Computed values

We ran DFT-PBEsol on a V_{La}^0 center (next to 4 Au and 3 Pt) in intermetallic La4Pt3Au (space group Pmm2) (32-atom host supercell) and found that its N(E) within ~0.4 eV of EF is 0.741 states/eV per atom.
When the cesium palladium hydride Cs2PdH4 (space group P42/mnm) is calculated with DFT-HSE06, the mean atomic volume is 25 A^3/atom.